DFT results

r2SCAN meta-GGA run on YSc4GaN6 (yttrium scandium gallium nitride) (Cm) finished: average electron effective mass = 0.30 m₀
GFN1-xTB (tight binding) run on WMo3S8 (tungsten molybdenum sulfide) (Pmm2), +1.2% biaxial strain in the (010) plane (remark: doubtful: it relaxed to a cell whose proportions differ from the given one's by over 8%) finished: average electron effective mass = 0.80 m₀